DFT results

compound & system & theory & remark & mean Co-Ru bond length between added atoms and the substrate [Å] & mean Si-Ru bond length between added atoms and the substrate [Å] \\
\hline
Si-terminated fluorite CoSi2(111) under a thin melt-quenched Ru layer & average over 2 samples of a layer with 30 atoms/nm², first interlayer spacing 0.77 Å as cut, measured to the next (Co) layer, 147 Å² surface supercell & r2SCAN & a learned potential made the layer & 2.70 & 2.54 \\